Computed values

* orthorhombic Si2O3(OH)2·2H2O (Fdd2, #43): r2SCAN+rVV10 formation energy -1.82 eV/atom [measured: H6Si2O7 (phase not stated): formation enthalpy -611.2 kcal/mol, or -1.767 eV/atom (298 K)]
* TlF (Pbcm): r2SCAN+rVV10 formation energy -1.89 eV/atom [measured: formation enthalpy -324.7 kJ/mol (298 K)]
* Ruddlesden–Popper Sr3V2O7: r2SCAN+U+rVV10 formation energy -3.00 eV/atom
* GeO2 (P-3m1): PBE formation energy -1.49 eV/atom [measured: GeO2 (phase not stated): formation enthalpy -560.8 kJ/mol]